First-principles data

[AM05] trigonal NaCaLaI6 [P312]: hole effective mass mh* harmonically averaged over directions = 0.780 m0
[mBJ] monoclinic MgCd2Se3 [P2_1], [010] axis strained uniaxially by +1%: hole effective mass mh* harmonically averaged over directions = 0.596 m0
[r²SCAN] trigonal InAl2P3 [P3m1]: hole effective mass mh* harmonically averaged over directions = 0.329 m0
[r²SCAN] tetragonal NaBaZrBiO6 [P4/nmm], [110] axis strained uniaxially by -1.5% (remark: doubtful): hole effective mass mh* harmonically averaged over directions = 1.431 m0
[PBEsol] trigonal CaSb2O6 [P-31m], using the PbSb2O6 cell parameters: hole effective mass mh* harmonically averaged over directions = 3.944 m0
[LDA] In2Ga3Al3N8 [Pm], +1% biaxial strain in the (100) plane, other dimensions held: hole effective mass mh* harmonically averaged over directions = 0.521 m0
[r²SCAN+rVV10] tetragonal ordered W0.75Mo0.25O3 [I4mm] (remark: doubtful): hole effective mass mh* harmonically averaged over directions = 1.643 m0
[PBEsol] hexagonal ordered LuIn0.5Ga0.5O3 [P-6m2]: hole effective mass mh* harmonically averaged over directions = 1.217 m0
[mBJ] rhombohedral ordered YSc0.5Ga0.5N2 [R-3m]: hole effective mass mh* harmonically averaged over directions = 0.698 m0
[rVV10] hexagonal PbZnS2 [P-6m2] (remark: doubtful): hole effective mass mh* harmonically averaged over directions = 1.066 m0
[PBEsol] orthorhombic Pt3ZnO6 [Cmmm] (remark: doubtful): hole effective mass mh* harmonically averaged over directions = 0.808 m0
[PBE] tetragonal LaBiScAlO6 [I-4] (remark: doubtful): hole effective mass mh* harmonically averaged over directions = 1.294 m0
[LDA] orthorhombic YScAlN3 [Imm2], [001] axis strained uniaxially by +2.4% (remark: doubtful: the gap is so narrow that the bands may be inverted): hole effective mass mh* harmonically averaged over directions = 0.394 m0
[r²SCAN] hexagonal Na6ZnS4 [P6_3mc]: hole effective mass mh* harmonically averaged over directions = 0.817 m0
[r²SCAN+D3(BJ)] I-AuBr, strained +1.2% in shear between [001] and [100]: hole effective mass mh* harmonically averaged over directions = 0.476 m0, elastic strain energy = 0.013 meV atom⁻¹, τ_shear = 0.015 GPa
[PBE] BaCaSn2O6 [P4/mmm], on the lattice of BaPbSn2O6 (remark: doubtful): hole effective mass mh* harmonically averaged over directions = 1.784 m0